Computed values

With r2SCAN+U+rVV10, we obtain for rubidium molybdenum oxide (Rb3MoO4) (Pmn2_1) a magnetic moment per atom of 0.00 Bohr magnetons per atom. With r²SCAN, we obtain for IrPdPt2 intermetallic (P4/mmm) a magnetic moment per atom of 0.20 Bohr magnetons per atom. Calculations on potassium beryllium uranium sulfide (KBeUS4) (P2_1/m) with r²SCAN yield a magnetic moment per atom of 0.00 Bohr magnetons per atom. Calculations on CaMnF6 (C2/m) with r2SCAN+U yield a magnetic moment per atom of 0.00 Bohr magnetons per atom. Calculations on AgV2P3O11 (C2/c) with r2SCAN+U yield a magnetic moment per atom of 0.24 Bohr magnetons per atom. Calculations on Na3BiNp2Se6 (C2/m) with r2SCAN+rVV10 yield a magnetic moment per atom of 0.00 Bohr magnetons per atom. Calculations on barium aluminum germanide (Ba4AlGe3) (Pmm2) with r²SCAN yield a magnetic moment per atom of 0.09 Bohr magnetons per atom. Calculations on CaLa2NiPt8 intermetallic (R-3m) with r²SCAN yield a magnetic moment per atom of 0.08 Bohr magnetons per atom. With r2SCAN+rVV10, we obtain for nickel iron telluride (NiFe2Te2) (Ibam) a magnetic moment per atom of 0.00 Bohr magnetons per atom. Calculations on In2Ba7SbN2 (Cmmm) with r2SCAN+rVV10 yield a magnetic moment per atom of 0.08 Bohr magnetons per atom. Calculations on Sc7Mg2Co2 intermetallic (Imm2) with r²SCAN yield a magnetic moment per atom of 0.02 Bohr magnetons per atom. With r²SCAN, we obtain for MnFe3Rh12 (P4/mmm) a magnetic moment per atom of 0.57 Bohr magnetons per atom. Calculations on thallium copper technetium bromide (TlCuTcBr6) (P312) with r2SCAN+rVV10 yield a magnetic moment per atom of 0.00 Bohr magnetons per atom. Calculations on WFeLiO4Cl (P2_1/m) with r2SCAN+U yield a magnetic moment per atom of 0.00 Bohr magnetons per atom. With r2SCAN+U, we obtain for RhFeTeO6 (P4_2nm) a magnetic moment per atom of 0.00 Bohr magnetons per atom. With r²SCAN, we obtain for La5Rh2Sb (I4/mcm) a magnetic moment per atom of 0.07 Bohr magnetons per atom. With r²SCAN, we obtain for La4Cu3Al intermetallic (Pmm2) a magnetic moment per atom of 0.00 Bohr magnetons per atom. Calculations on Ti5FeRh4 intermetallic (P4/mmm) with r²SCAN yield a magnetic moment per atom of 0.01 Bohr magnetons per atom. Calculations on cesium plutonium chloride (Cs2Pu2Cl7) (Cmmm) with r2SCAN+U yield a magnetic moment per atom of 1.00 Bohr magnetons per atom. With r2SCAN+U, we obtain for lithium magnesium nickel fluoride (Li2MgNiF6) (R3) a magnetic moment per atom of 0.20 Bohr magnetons per atom. With r2SCAN+U, we obtain for CaCu3Ga2Ta2O12 (Pn-3) a magnetic moment per atom of 0.00 Bohr magnetons per atom. With r²SCAN, we obtain for Sr2Mg2Ni15 intermetallic (R-3m) a magnetic moment per atom of 0.36 Bohr magnetons per atom. Calculations on PaTcO5 (C2/c) with r²SCAN yield a magnetic moment per atom of 0.29 Bohr magnetons per atom. With r²SCAN, we obtain for La2Ni8RhAl intermetallic (Cmmm) a magnetic moment per atom of 0.17 Bohr magnetons per atom. Calculations on C4H8CuN2O6 (P2_1/c) with r2SCAN+U+rVV10 yield a magnetic moment per atom of 0.00 Bohr magnetons per atom. Calculations on VNi4Pt intermetallic (P2_1/m) with r²SCAN yield a magnetic moment per atom of 0.22 Bohr magnetons per atom. Calculations on CaCuGe2O6 (C2/c) with r2SCAN+U yield a magnetic moment per atom of 0.10 Bohr magnetons per atom. With r2SCAN+rVV10, we obtain for potassium lead copper bromide (KPbCu2Br6) (P1) a magnetic moment per atom of 0.10 Bohr magnetons per atom. With r2SCAN+U+rVV10, we obtain for Mo2OCl8 (C2/m) a magnetic moment per atom of 0.18 Bohr magnetons per atom. With r²SCAN, we obtain for copper mercury oxide (Cu2HgO3) (Pmmn) a magnetic moment per atom of 0.00 Bohr magnetons per atom. Calculations on thallium molybdenum bromide (TlMoBr6) (P-1) with r2SCAN+U+rVV10 yield a magnetic moment per atom of 0.00 Bohr magnetons per atom. With r2SCAN+rVV10, we obtain for SrPaUS6 (P-31c) a magnetic moment per atom of 0.11 Bohr magnetons per atom.